{"compound": "(010) monoclinic Co2AgCu surface", "space_group": "Cm, No. 8", "system": "slab thickness = 5.2 Å", "method": "DFT-PBEsol", "electronic DOS in a window of about ±0.2 eV centered on the Fermi energy [states/eV per atom]": 1.014, "spin polarization around the Fermi energy [%]": -67.11, "maximum atom-resolved spin moment [μ_B]": 1.809}
{"compound": "TiSn3S8", "space_group": "R-3m", "system": "neutral S vacancy (next to 3 Sn), 24-atom cell, from the pure elements", "method": "DFT-r2SCAN", "formation enthalpy [eV]": 1.40}
{"compound": "CoNiSi2", "space_group": "Pmm2", "system": "(110) surface, 8.6 Å film", "method": "DFT-PBEsol", "work function φ [eV]": 4.98}
{"compound": "trigonal lithium hexafluorohafnate (Li2HfF6)", "space_group": "P-31m, No. 162", "system": "(11-20) slab, slab thickness = 5.0 Å", "method": "DFT-PBE", "ionisation energy [eV]": 8.54}
{"compound": "EuCo2As2", "space_group": "I4/mmm", "system": "(101) surface, 11.1 Å film", "method": "DFT-PBEsol", "remark": "doubtful", "electronic DOS in a window of about ±0.2 eV centered on the Fermi energy [states/eV per atom]": 1.166, "spin polarization around the Fermi energy [%]": 54.66}
{"compound": "(010) orthorhombic VW2CN2 surface", "space_group": "Amm2, No. 38", "system": "slab thickness = 5.7 Å", "method": "r²SCAN+rVV10", "work function φ [eV]": 4.58}
{"compound": "trigonal SrGaGeH", "space_group": "P3m1, No. 156", "system": "Na_Sr, sublattice concentration 1/9", "method": "PBEsol+D3", "remark": "doubtful: it includes the strain energy of another functional's geometry", "substitution energy E_sub [eV]": 2.16}
{"compound": "Au2InGa2", "space_group": "P63/mmc", "system": "(0001) surface, 13.2 Å film", "method": "PET-OMAD-S (machine-learned potential)", "surface formation energy [J m-2]": 0.75}
{"compound": "Hf3ZrS8", "space_group": "P2/m", "system": "sheet, 2 layers", "method": "rev-vdW-DF2", "ionisation energy [eV]": 6.60}
{"compound": "tetragonal LiAgIn2Te4", "space_group": "I-4, No. 82", "system": "Na_Li, sublattice concentration 1/4", "method": "DFT-PBEsol", "unit-cell edge length a [angstrom]": 6.492, "lattice constant c [angstrom]": 12.67, "average distance from the dopant site to its 4 nearest neighbors [angstrom]": 2.938, "change in average atomic volume [%]": 2.013}
{"compound": "trigonal PbZrBr6", "space_group": "P312, No. 149", "system": "sheet, layer number N = 1", "method": "HSE06@PBE", "calculated Eg (direct) [eV]": 4.030}
{"compound": "(110) orthorhombic Cu2HgZn surface", "space_group": "Pmmm, No. 47", "system": "slab thickness = 6.4 Å", "method": "DFT-PBEsol", "work function φ [eV]": 4.74}
{"compound": "(100) tetragonal CsLiBr2 surface", "space_group": "P4/nmm, No. 129", "system": "slab thickness = 15.7 Å", "method": "SCAN", "ionisation energy [eV]": 6.26}
{"compound": "monoclinic Hf2ZrTiO8", "space_group": "P2, No. 3", "system": "neutral Zr_Hf (site 2 of 2), supercell size: 36 atoms", "method": "DFT-PBEsol", "calculated largest eigenvalue gap in the neighborhood of the Fermi level [eV]": 3.008, "calculated occupied-unoccupied gap [eV]": 3.008}
{"compound": "germanium arsenide (GeAs)", "system": "sheet", "method": "DFT (LDA)", "electron affinity (EA) [eV]": 4.08}
{"compound": "(001) NaScSi2O6 pyroxene surface", "system": "slab thickness = 5.1 Å", "method": "DFT (LDA)", "ionisation energy [eV]": 6.18}
{"compound": "TiSi", "space_group": "Cmmm", "method": "DFT-PBEsol", "unit-cell edge length a [angstrom]": 3.614, "unit-cell edge length b [angstrom]": 4.131, "lattice constant c [angstrom]": 3.784, "theoretical density [g/cm^3]": 4.465, "average nearest-neighbor distance ⟨dNN⟩ [angstrom]": 2.616, "shortest interatomic contact [angstrom]": 2.616, "lab value": "TiSi (orthorhombic, Pnma): density 4.34 g/cm³ (printed as specific gravity)"}
{"compound": "(11-20) trigonal CaTiO2Te surface", "space_group": "P3m1, No. 156", "system": "slab thickness = 3.7 Å", "method": "DFT-PBEsol", "electron affinity (EA) [eV]": 3.17}
{"compound": "trigonal Cd2SSe", "space_group": "P3m1, No. 156", "method": "HSEsol", "calculated band gap [eV]": 1.52}
{"compound": "monoclinic HZO (HfZrO4)", "space_group": "P21/c, No. 14", "system": "(001) slab, slab thickness = 10.7 Å", "method": "DFT-PBE", "electron affinity (EA) [eV]": 2.94}
{"compound": "orthorhombic Na4Cl3Br", "space_group": "Immm, No. 71", "system": "biaxially strained by -0.75% in the (100) plane", "method": "r²SCAN+rVV10", "calculated largest eigenvalue gap in the neighborhood of the Fermi level [eV]": 5.469, "calculated occupied-unoccupied gap [eV]": 5.469}
{"compound": "tetragonal silver sulphide (Ag2S)", "space_group": "P43212, No. 96", "system": "(100) slab, slab thickness = 8.9 Å", "method": "PET-MAD-S 1.6 (machine-learned potential)", "surface formation energy [J m-2]": 0.33}
{"compound": "gray tin (tin)", "system": "(110) slab, 11.5-Å-thick slab passivated with hydrogen", "method": "DFT-PBEsol", "ionisation energy [eV]": 4.45}
{"compound": "(100) tetragonal NaZnP surface", "space_group": "P4/nmm, No. 129", "system": "slab thickness = 6.0 Å", "method": "PBE+D3", "ionisation energy [eV]": 3.62}
{"compound": "rhombohedral Rb2LiInCl6", "space_group": "R-3m, No. 166", "method": "DFT-PBEsol", "reciprocal of the direction-averaged inverse hole effective mass [m0]": 1.480}
{"compound": "GaAlB2N4", "space_group": "P3m1", "system": "(11-20) surface, 5.7 Å film", "method": "DFT-PBEsol", "average nearest-neighbor distance ⟨dNN⟩ [angstrom]": 1.551, "film thickness t from the outermost nuclear positions [angstrom]": 4.777, "shortest interatomic contact [angstrom]": 1.443}
{"compound": "Ge5Si", "space_group": "R3", "system": "neutral Si vacancy (site 1 of 2), 24-atom cell", "method": "DFT-PBE", "average outward displacement of the defect's nearest neighbors [angstrom]": -0.304, "largest host-atom relaxation distance [angstrom]": 0.464}
{"compound": "(110) zinc-blende cadmium telluride surface", "system": "slab thickness = 9.4 Å", "method": "DFT-PBE", "electron affinity (EA) [eV]": 3.92, "lab value": "CdTe (F-43m): electron affinity 4.28 eV (p-type)"}
{"compound": "cubic Sr2HfTiO6", "space_group": "Fm-3m, No. 225", "method": "DFT-PBE", "theoretical density [g/cm^3]": 6.275, "average nearest-neighbor distance ⟨dNN⟩ [angstrom]": 2.157, "unit-cell edge length a [angstrom]": 8.076, "average distance d_avg from Ti to the 6 nearest atoms [angstrom]": 1.971, "average distance d_avg from Hf to the 6 nearest atoms [angstrom]": 2.067}
{"compound": "FePtNi2", "space_group": "Pmmm", "system": "(110) surface, 6.2 Å film", "method": "DFT (LDA)", "spin polarization around the Fermi energy [%]": -52.04, "maximum atom-resolved spin moment [μ_B]": 2.843}
{"compound": "orthorhombic ScVAlAs", "space_group": "Pmn21, No. 31", "method": "MACE-MPA-0 (machine-learned potential)", "E_f [eV/atom]": -0.45}
{"compound": "(100) tetragonal SnSi2Ge3 surface", "space_group": "I-4m2, No. 119", "system": "8.1-Å-thick slab passivated with hydrogen", "method": "HSE06@PBE", "electron affinity (EA) [eV]": 3.18}